compound & space group & system & theory & remark & result \\
\hline
hydroxylated m-HfO2(-111) with 2.3 terminal OH, 2.3 bridging OH and 2.3 H2O per nm² & - & C atom (in C12H33HfN4; bonded to 3 H and N; C-N 1.46 Å; one of 3 alike) of reacted Hf(NEtMe)4 (turned into C12H33HfN4 (with H from the slab, on Hf and O)), areal coverage of 0.76 per square nanometer & r2SCAN ΔSCF on r2SCAN+rVV10 geometries & not checked against measurements; other products may be lower & core-level C 1s binding-energy shift (relative to C bonded to 3 H and N in gaseous Hf(NEtMe)4, a mean over 4 such atoms) -0.61 eV; initial-state part of the C 1s shift (relative to C bonded to 3 H and N in gaseous Hf(NEtMe)4, a mean over 4 such atoms) 0.24 eV; final-state (screening) part of the C 1s shift (relative to C bonded to 3 H and N in gaseous Hf(NEtMe)4, a mean over 4 such atoms) -0.85 eV \\
Ta(110) with a terrace Cl density of 0.8 per nm² & - & etch step *TaCl + *Cl → TaCl2(g) (the Ta is an adatom, and takes Cl from the terrace), 1.23 nm² supercell & r2SCAN+rVV10 & - & Bader charge of the reacting Ta atom at the transition state 0.24 e; Bader charge of the reacting Cl atom at the transition state -0.77 e \\
zincblende gallium(III) arsenide & - & O_{As} center, spin-polarized, total moment 1 μB at charge state 0 and 0 μB at charge state -1 & HISS & one charge is never the lowest (negative U); one vibration describes it poorly; such values missed their lab check & effective phonon energy (charge 0, along the 0/-1 configuration coordinate) 16 meV; Huang Rhys factor (charge -1, from the geometry of charge 0) 30; effective phonon energy (charge -1, along the 0/-1 configuration coordinate) 20 meV \\
monoclinic ZrO2 & P21/c & Mg on Zr's site next to Mg on Zr's site, charge -2 & r2SCAN & - & Bader charge of Zr (one atom 4.4 Å from the defect's centre) 2.65 e \\
In-Ga-Zn oxide (amorphous, 4:2:3 metal atomic ratio) & - & O atom (of a hydroxyl; neighbours Zn at 1.98 Å (which has 4 O), In at 2.17 Å (5 O), In at 2.58 Å (5 O); H at 0.982 Å; 0.98 Å from the defect) at interstitial H (charge +1; as a hydroxyl; nearest metals Zn at 2.5 Å, In at 2.6 Å, In at 2.9 Å, In at 3.1 Å and Ga at 3.2 Å), spectrum broadened by 1 eV, photon energies calibrated using the experimental ZnO peak & LAK with a full core hole on r2SCAN geometries & not checked against measurements; a learned potential made the glass & peak cross-section of the O K-edge absorption (1st of 2 peaks) 0.80 Mb; peak cross-section of the O K-edge absorption (2nd of 2 peaks) 1.44 Mb \\
the reaction SiHCl3* → SiHCl2* + Cl* on Ni-terminated δ-Ni2Si(100) (axes b < a < c) precovered with 5.7 Cl per nm² & - & 1.05 nm² cell & r2SCAN+rVV10//rev-vdW-DF2 & not checked against measurements; the layer rearranges into a higher form than its reference, and a lower one may exist & reaction energy (each species adsorbed separately) -0.53 eV \\
vacant Si site near the interface of SiO2 on 4H-SiC(1-100) & - & 4H-SiC side of interface 1, depth 1.9 Å, site with 4 C neighbors & TASK & one site in one model; a metastable level in HSE06; the defect moves or rebonds away from this site; a broken-symmetry spin state; the same calculation in HSE06 missed its lab check & transition level above valence band of 4H-SiC (0/-1) 1.53 eV \\
polar orthorhombic Hf0.5Zr0.5O2 (space group Pca2_1) with 12.5% of the cations replaced by Gd and 6.25% of the anions replaced by F & - & zero stress, one Hf14Zr14Gd4O60F4 special quasirandom structure (SQS) & LDA & - & mean static permittivity (at fixed strain) 22.0; static permittivity along the long axis a (at fixed strain) 19.6; static permittivity along b (at fixed strain) 23.0; static permittivity along the polar axis c (at fixed strain) 23.4 \\
hexagonal gallium(III) nitride & - & P_{N}-As_{N} complex, charge +1, spin 1/2, about C1 symmetry, nucleus: P with 4 Ga at 2.23 to 2.28 Å, part of the defect, 3.0 Å from the atom with the most spin & PBEsol on HSE06 geometries & the isotropic part lacks core polarization; in a test radical the isotropic part was over 25% off the all-electron value & isotropic ³¹P hyperfine coupling a 152 MHz; axial ³¹P hyperfine coupling b (A∥ = a + 2b) 93.3 MHz \\
4H-silicon carbide & - & Sc_{Si}-B_{Si} complex, lowest-energy configuration for each charge state & DD-r2SCAN & the pair may not be bound; not checked against measurements & relaxation volume (charge -2, Fermi level at the valence band top) 4.0 Å³; relaxation volume (charge -2, Fermi level at the conduction band bottom) 3.0 Å³; slope of the formation energy with tensile biaxial strain in the (001) plane (charge -2, Fermi level at the valence band top) -115 meV/%; slope of the formation energy with tensile strain under uniaxial stress along [100] (charge -2, Fermi level at the valence band top, minimum over orientations) -51 meV/%; slope of the formation energy with tensile strain under uniaxial stress along [100] (charge -2, Fermi level at the valence band top, maximum over orientations) -35 meV/% \\
amorphous In-Zn oxide (In:Zn = 5:1) & - & 12 Zn atoms, defect-free, quenched sample 3 & r2SCAN with semicore states & such values missed their lab check; a learned potential made the glass & mean size of the quadrupole coupling C_Q of ⁶⁷Zn (over all) 18.9 MHz; mean size of the quadrupole coupling C_Q of ⁶⁷Zn (over the 8 bonded to 4 O) 20.5 MHz; mean size of the quadrupole coupling C_Q of ⁶⁷Zn (over the 4 bonded to 5 O) 15.5 MHz \\
thermal atomic layer deposition of Co on Co(0001) using Co(iPr-amd)2 followed by CH3CH2OH & - & doses: 10 Pa for 2 s then 100 Pa for 10 s, with 5 s purges, iPr-amd: N,N'-diisopropylacetamidinate & a mean-field microkinetic model on optB88-vdW//rev-vdW-DF2 (worse than guessing on published processes) & this model missed its lab check; the precursor already loosens a ligand as it lands; the model has no sink for the precursor's carbon, so any that stays limits growth; saturation is unsure, as dense layers rebuild the surface; no growth of Co, with solid C favoured; that may be false, as this functional puts deposition too far uphill & net Co growth per cycle (100 °C) 0.00 atoms/nm²; net Co growth per cycle (200 °C) 0.00 atoms/nm²; net Co growth per cycle (300 °C) 0.00 atoms/nm²; net Co growth per cycle (400 °C) 0.00 atoms/nm² \\
bare α-Al2O3(0001) & - & N atom (bonded to 2 H and C, and to Al of the surface) of intact adsorbed MeNH2, coverage 0.73 per nm² & HSE06 ΔSCF on r2SCAN+rVV10 geometries & - & core-level N 1s binding energy (from the vacuum level of the adsorbate-free surface, calibrated to one measured line) 406.81 eV \\
c-BN & - & Zn on B's site, net spin 1 μB at charge 0 and 0 μB at charge -1 & DD-r2SCAN & such values missed their lab check & vertical emission energy if radiative (electron capture at charge 0) 5.03 eV; vertical photoionization energy (electron release from charge -1) 5.87 eV; vertical emission energy if radiative (hole capture at charge -1) 0.80 eV; vertical photoionization energy (hole release from charge 0) 1.65 eV \\
a shorted capacitor of polar (Pca21) Hf0.5Zr0.5O2 (111) between Ru(0001) electrodes & - & 6 cation planes thick, ordered alloy, hcp Ru strained to fit the film, abrupt single-domain model, polarization counted from cubic fluorite, with Zr in place of all the outermost cations at its top interface, polarized toward the top interface & RPBE on r2SCAN+rVV10 geometries & the same calculation in HSE06 missed its lab check & electron barrier (interface that the polarization points away from) 1.63 eV; electron barrier (interface that the polarization points toward) 1.89 eV; hole barrier (interface that the polarization points away from) 2.50 eV; hole barrier (interface that the polarization points toward) 2.24 eV \\
In-Ga-Zn oxide (amorphous, 2:1:3 metal atomic ratio) & - & O atom (bonded to 4 Zn; 3.03 Å from the defect) at interstitial H (charge +1; as a hydroxyl; nearest metals Ga at 2.4 Å, In at 2.5 Å, Zn at 2.6 Å, Zn at 2.7 Å and In at 3.2 Å) & r2SCAN & such values missed their lab check; a learned potential made the glass; includes a lasting rearrangement of the glass & quadrupole coupling C_Q of ¹⁷O 1.72 MHz; field-gradient asymmetry η 0.87 \\
wurtzite GaN with 8.33% of the anions replaced by P & - & σ = 0, Ga48P4N44 supercell & r2SCAN+rVV10 & the same calculation in HSE06 missed its lab check & calculated band gap (counting any defect levels) 2.00 eV \\
trimethylsilylated α-cristobalite SiO2(101) (2.4 OSiMe3/nm², 2.4 OH/nm²) & - & O atom (in a molecule with no bond to the surface; bonded to C and Hf) of intact adsorbed Hf(MeCp)2Me(OMe), areal coverage of 0.61 per square nanometer & PBEsol ΔSCF on r2SCAN+rVV10 geometries & not checked against measurements; one of several forms of this termination & core-level O 1s binding-energy shift (relative to O bonded to C and Hf in gaseous Hf(MeCp)2Me(OMe)) -1.01 eV \\
the aqueous cleavage of the Si-N bond of SiF3-N(CH3)2 (a cluster model of SiCN) by water & - & 3 further explicit waters, in pure water, associative path & ωB97M-V/SMD//B3LYP-D4 & this method missed its lab check; a structure keeps a stray imaginary mode & electronic energy of the second transition state relative to the separated reactants (H transfer) -17.6 kJ/mol \\
gas-phase dissociative electron attachment e⁻ + PdMe2(PMe3) → PdMe(PMe3)⁻ + CH3 & - & - & PBE0-D3(BJ)//ωB97X-D3(BJ) & not checked against measurements & thermochemical threshold energy at 0 K 0.65 eV \\
amorphous Ga-Zn oxide (Ga:Zn = 5:1) & - & Ga atom (bonded to 4 O; 2.85 Å from the defect) at an O vacancy (charge +2; the missing O was bonded to 3 Ga; nearest metals Ga at 2.6 Å, Ga at 2.7 Å, Ga at 2.8 Å, Ga at 3.0 Å and Ga at 3.4 Å) & HSE06 on r2SCAN geometries & such values missed their lab check; a learned potential made the glass; the sign means little, as η is near 1 & quadrupole coupling C_Q of ⁷¹Ga 21.7 MHz \\
2,4-pentanedione (enol form) adsorbed on the bare (110) surface of InAs & - & intact molecule, surface coverage 0.64 nm^-2 & rev-vdW-DF2//r2SCAN+rVV10 & the same calculation in r2SCAN+rVV10 missed its lab check & adsorption energy (negative if bound) -0.81 eV \\
single Si atom adsorbed on the (103) surface (Mo/Si termination) of C11b-structured MoSi2 & - & ideal bulk-truncated surface & r2SCAN & not checked against measurements; may include the magnetism of the slab's underside; this ideal face wouldn't be stable in equilibrium; may not be converged with the cell's size & effective formation energy (against the bulk, stoichiometric crystal at 300 °C) -0.12 eV \\
β-Si3N4(0001) surface with 6.0 NH2/nm² and 6.0 NH/nm² & - & reaction B-N-H* + SiH2Cl2 → B-N-SiH2Cl* + HCl (next cycle's ligand exchange; following N-H* + BCl3 → N-BCl2* + HCl and then N-BCl2* + NH3 → N-BCl(NH2)* + HCl and then N-BCl(NH2)* + NH3 → N-B(NH2)2* + HCl; the grafted B is bonded to one NH of the surface), cell area 1.50 nm² & transition-state theory on HSE06-D3(BJ)//r2SCAN+rVV10 & r2SCAN+rVV10 missed its lab check on barriers; the products lie above the transition state & log10 of the rate constant of crossing the barrier in s⁻¹ (from the adsorbed state, 300 °C) 8.3; log10 of the rate constant of crossing the barrier in s⁻¹ (from the adsorbed state, 400 °C) 8.9 \\